Task: estimate the ωB97X-D3(BJ) result for the gas-phase ligand exchange PtH(CH3)(CO)2 + BH3 → PtH2(CO)2 + BH2CH3.
Answer: length of the new platinum–hydrogen bond in the first reaction product 1.60 Å, Mayer's bond order for the new platinum-hydrogen bond in the first-listed product 0.85, q_Hirshfeld(Pt) in product 1 0.11 e, newly formed B–C bond distance in product 2 1.56 Å, Mayer bond order between the newly bonded B and C atoms in the second product 1.16 and net charge on B in the second product from Hirshfeld population analysis 0.18 e

Q: What does ωB97X-D3(BJ) give for the gas-phase protolysis PtH2(MeCp)(CH3) + H2 → PtH3(MeCp) + CH4?
A: The length of the new platinum–hydrogen bond in the first reaction product is 1.55 Å, the Mayer's bond order for the new platinum-hydrogen bond in the first-listed product is 0.88, the q_Hirshfeld(Pt) in product 1 is 0.25 e, the newly formed H–C bond distance in product 2 is 1.10 Å and the Mayer bond order between the newly bonded H and C atoms in the second product is 1.00.